Simulation summary

According to ωB97M-V//ωB97X-D3(BJ), the gas-phase dissociative ionization e⁻ + Cr(C2Me2)(CO)4 → Cr(CO)4⁺ + MeC≡CMe + 2 e⁻ (C2Me2: 2-butyne) (remark: not checked against measurements; far from the other functionals; a ground state's spin is unsure) has a thermochemical onset at 0 K of 8.18 eV.
According to HSE06 ΔSCF on r2SCAN+rVV10 geometries, a C atom (in C2H5O; bonded to 3 H and C) of the adsorbed product of the step OH* + EtOH → OEt* + H2O on hydroxylated rutile SnO₂(110) with 4.7 terminal and 4.7 bridging OH per nm² (coverage 0.78 per nm²) (remark: its lab check passed, but had no case like this; the product may have lower forms) has a C 1s core-level binding energy (CLBE, from the surface's pre-adsorption vacuum level, aligned to one measured peak) of 289.83 eV.